Calculated properties

At the DFT (r2SCAN) level, the Ce-Pd-Cd compound Ce2Pd2Cd in P4/mbm shows an average volume of cerium atoms by Bader partitioning of 21.7 Å3, an average volume of palladium atoms by Bader partitioning of 24.5 Å3 and an average volume of cadmium atoms by Bader partitioning of 26.9 Å3. According to r2SCAN+U, Sr2MnReO6 double perovskite has a distance between the nearest rhenium and oxygen atoms of 1.89 Å, a distance between the nearest manganese and oxygen atoms of 2.12 Å and a distance between the nearest strontium and oxygen atoms of 2.53 Å. At the DFT (r2SCAN) level, La2FeN2 in I4/mmm shows an interband contribution to ε_2 at 3 eV of 6.9 and an interband contribution to ε_2 at 5 eV of 6.5. According to DFT (r2SCAN), HfH2S in R3m has an average volume of hafnium atoms by Bader partitioning of 11.3 Å3, an average volume of hydrogen atoms by Bader partitioning of 5.6 Å3 and an average volume of sulfur atoms by Bader partitioning of 21.2 Å3. According to DFT (r2SCAN), Ca2AgNiN2 in Pmmm has an interband contribution to ε_2 at 3 eV of 6.2 and an interband contribution to ε_2 at 5 eV of 4.7. At the r2SCAN+rVV10 level, C18H32MnN2O8P2 in P-1 shows an elastic constant C44 of 4.2 GPa, an elastic constant C55 of 18.5 GPa, an elastic constant C66 of 10.9 GPa, an elastic constant C14 of 1.0 GPa, an elastic constant C15 of -8.3 GPa and an elastic constant C16 of -1.2 GPa. According to r2SCAN+U, Ba2MnUO6 in Fm-3m has a site-averaged Mn spin moment (incl. induced contributions) of 5 μ_B. According to DFT (r2SCAN), magnesium rhodium fluoride (MgRhF6) in P312 has a zz component of the Mg electric-field-gradient tensor in its principal axis system of -0.32 ×10²¹ V/m², an electric field gradient asymmetry η at the magnesium nucleus of 0.00, an absolute value of eQV_zz/h at the magnesium nucleus of 1.56 MHz, a highest nuclear quadrupole resonance frequency of magnesium of 0.467 MHz, a zz component of the Rh electric-field-gradient tensor in its principal axis system of 24.4 ×10²¹ V/m² and an electric field gradient asymmetry η at the rhodium nucleus of 0.00.